Ti3SeS2 (space group P-6m2, no. 187), -1% [0001] uniaxial strain by GFN1-xTB (tight binding) → atomic volume 16.5 Å^3/atom
Na2Mn2AsSb (space group P4mm, no. 99), biaxially strained by -2.25% in the (001) plane by DFT-PBEsol → largest local magnetic moment (spin contribution) 3.357 μ_B, strain energy per atom 5.416 meV/atom, avg. in-plane stress (+ = tension) -1.820 GPa